| Crystal | Space group | System | Functional | Remark | Result | experimental value |
|---|---|---|---|---|---|---|
| orthorhombic Li₅NBr₂ | Immm | +2.25% shear, axes [010] and [100] | rSCAN | - | strain energy per atom 0.670 meV atom⁻¹; shear stress component 0.556 GPa | - |
| orthorhombic ZrSn₃O₈ | Immm | - | rigid-ion Morse (force field) | - | mixing enthalpy with respect to P42/mnm SnO₂ and P42/mnm ZrO₂ 2.241 meV atom⁻¹ | - |
| monoclinic La₂HfO₅ | C2/c | - | r2SCAN | - | calculated lowest direct band-gap energy E_dir 3.837 eV | - |
| tetragonal Rb₂KWS₄ | I-42m | - | PET-MAD-S 1.6 (machine-learned potential) | - | E_form -1.16 eV atom⁻¹ | - |
| hcp Pd | - | - | PBEsol | - | mass per unit volume 12.09 g/cm^3; avg. NN distance rNN 2.718 Å; cell length a 2.718 Å; lattice parameter c 4.569 Å; average Pd-site bond length (12 nearest neighbors) 2.745 Å | Pd (Fm-3m): density = 12 g/cm³ (at STP) |
| trigonal Ba₂SrTiSn₂O₉ | P-3m1 | - | SevenNet-l3i5 (machine-learned potential) | - | C44 90.16 GPa; maximum phonon frequency at Γ (simulation cell) 734.2 cm⁻¹; ν (Hill average) 0.245; longitudinal wave velocity of the polycrystalline aggregate 6.556 km/s; polycrystalline transverse sound velocity 3.812 km/s; Debye temperature from elastic constants 524.0 K | - |
| tetragonal SrAl₂Te₄ | P4/nbm | (110) plane strained biaxially by -1% | PET-OMAD-S (machine-learned potential) | - | strain energy per atom 1.271 meV atom⁻¹; average of the two in-plane principal stresses (tension taken as positive) -0.652 GPa | - |
| tetragonal MgIn₂S₄ | I-42m | - | PET-OMat-S+D3(BJ) (machine-learned potential) | - | frequency of the lowest Γ-point optical mode (negative values denote imaginary frequencies) 75.96 cm⁻¹ | - |
| GeSbTe3 | P21/m | at 1 GPa | MVS | doubtful | DOS within ~0.2 eV of EF 0.469 states/eV per atom | - |
| trigonal Ti₅S₂Se₆Te₂ | P3m1 | (0001) plane strained biaxially by +1% | LDA | - | DOS within ~0.4 eV of EF 0.489 states/eV per atom | - |
| trigonal Mo₃Se₄Te₂ | P-3m1 | - | HSE06 | - | calculated electronic band gap 0.00 eV | - |
| orthorhombic La₃Y₃Zn₃AlGa₂ | Imm2 | - | MACE-MPA-0 (machine-learned potential) | - | E_form -0.44 eV atom⁻¹ | - |